Computed values

crystal; symmetry; system; theory; N(E) within ~0.4 eV of EF [states/eV per atom]
MgHf2Ga9; P4/mmm; substitutional Zr on the Hf site (ZrHf), 1 in 8; DFT (PBEsol); 0.385
Pt9Pd2Sb; P4/mmm; neutral Pd vacancy, 24-atom cell; r2SCAN meta-GGA; 1.045
B1 TiC; -; -; r2SCAN meta-GGA; 0.136
AuAg5Zn6; Cmmm; -; DFT-LDA; 0.239
Nb3Ru; Fm-3m; -; HSE06 hybrid DFT; 0.538
Ir3PtGe4; Pm; -; BEEF-vdW; 0.367
Ni3Ti-type TiPt3; -; substitutional Be on the Pt site (BePt) (site 2 of 2), 1 in 24; HSE12; 0.251
Ir4Ni5; I4/mmm; neutral Ni-site vacancy (VNi) (next to 8 Ir and 4 Ni), 27-atom cell; DFT (PBEsol); 1.411